Pt(CH2CHCH2)2/H2O2 thermal ALD process for Pt on Pt(111), doses: 10 Pa for 2 s then 100 Pa for 10 s, with 5 s purges | a mean-field microkinetic model on r2SCAN+rVV10//rev-vdW-DF2 (worse than guessing on published processes) (remark: this model missed its lab check; the precursor already loosens a ligand as it lands; the model has no sink for the precursor's carbon, so any that stays limits growth; saturation is unsure, as dense layers rebuild the surface; unlimited, CVD-like growth from an endless supply of gas, with solid C favoured) | net Pt growth per cycle (100 °C) 17 atoms/nm² | net Pt growth per cycle (200 °C) 5800 atoms/nm²